First-principles data

At the ωB97X-D3(BJ) level, the gas-phase protolysis Pt(CH3)3Cp + HBr → Pt(CH3)2CpBr + CH4 shows a Pt–Br internuclear separation for the new bond in the first-listed product of 2.43 Å, a Mayer bond index for the Pt-Br bond formed in the first product of 0.77, a q_Pt (Hirshfeld, product 1) of 0.48 e, a length of the newly formed H–C bond in the second product of 1.10 Å and a BO_Mayer(H–C) of the new bond in product 2 of 1.00.